Calculated properties

compound; symmetry; system; method; remark; result
rhombohedral B1 Ga3 In1 P5 (11-20) surface; R3m; film 5.7 angstroms in thickness; HSE06 hybrid DFT; doubtful: the cells may differ in a second way, such as a distortion that only some of them made, so their differences needn't come from the stated change; calculated direct band gap 0.851 eV
Cu2 Ir1 Mg4; -; (0001)-oriented film, ~14 Å thick, indexed on the ordered crystal's axes, outermost Mg replaced by Cd; WC; -; density of states within about 0.2 eV of the Fermi energy 0.543 states/eV per atom
orthorhombic Ba2 Bi1 Hg1 Sb1; Cmc2_1; substitutional selenium on the antimony site (SeSb), on 1 of 6 sublattice sites; HSE06 hybrid DFT; doubtful; substitution energy E_sub -1.48 eV
Ti3WSi8; C222; Ge substituting for Si (next to 9 Si, 4 Ti and 1 W), 1 in 16; r2SCAN meta-GGA; -; substitution energy E_sub 0.46 eV